Calculated properties

Ca2FeReO6 (space group P21/c), (010) surface, 8.3 Å film / r²SCAN (remark: doubtful) / ionization energy 4.34 eV